YPd9Ag2 (P4/mmm); DFT-r2SCAN; interband ε2 (0.5 eV) 102; interband ε2 (0.75 eV) 63; interband ε2 (1 eV) 34; interband ε2 (1.25 eV) 28; interband ε2 (1.5 eV) 26; interband ε2 (2 eV) 16
TaEu3As3O (Pnma); r²SCAN+rVV10; permittivity at 633 nm (ε1) 8.6; permittivity at 633 nm (ε2) 5.8
SbTe (P-3m1); r²SCAN+rVV10 (remark: metallic, and in good metals electrons carry most of the heat); bulk over shear modulus 1.55; longitudinal sound speed 3.11 km/s; transverse sound speed 1.83 km/s; mean sound speed 2.03 km/s; Debye temperature 190 K; minimum lattice thermal conductivity 0.37 W/(m K)
Ga2Zn3Mg8 (Cmmm); DFT-r2SCAN; reflectance (450 nm) 70 %; reflectance (550 nm) 69 %; reflectance (633 nm) 65 %; reflectance (650 nm) 64 %
Hg2AgRb2Cl8 (C2/m); r²SCAN+rVV10; volume 27.1 Å³ per atom
AgSr5O6 (C2/m); DFT-r2SCAN; nearest neighbours (Ag–O) 2.41 Å; nearest neighbours (Sr–O) 2.45 Å
MnCrO3 (P-1); r²SCAN+U; shear modulus 94.6 GPa; Young's modulus 245 GPa; Poisson ratio 0.30; density 5.14 g/cm³; hydrostatic bulk modulus 198 GPa; universal anisotropy index 0.26
NpLaLi2O2Se2 (P4mm); DFT-HSE06; computed least direct gap 2.36 eV